Computed values

According to r2SCAN, Ti3Ag5 (Amm2) has a formation energy per atom of 0.10 eV atom⁻¹.

At the r²SCAN+D3(BJ)-ATM level, ScAl4P3Se3 (Pmm2) shows a formation energy per atom of -0.89 eV atom⁻¹.

At the vdW-DF2 level, ScCo2ZnGe2 (P-3m1) shows a formation energy per atom of -0.24 eV atom⁻¹.

According to BEEF-vdW, Rh3PtAl4 (P4/mmm) has a formation energy per atom of -1.03 eV atom⁻¹.